Calculations on a stepped Cu(100) surface with a single Sb adatom at a close-packed step with PBEsol (remark: the same calculation in r2SCAN+rVV10 missed its lab check on barriers) yield an upper-terrace diffusion barrier (hopping) of 0.690 eV, a diffusion barrier for hopping along the lower step edge of 0.302 eV, an energy barrier for an adatom at the upper step edge to hop down to the lower terrace of 1.206 eV, a ΔE_ES for the hopping mechanism, E_TS(descent) − E_TS(terrace) of 0.468 eV, a step-descent barrier by exchange, from the upper step edge of 0.607 eV and an excess energy of the exchange-descent transition state over the terrace-diffusion transition state of -0.131 eV.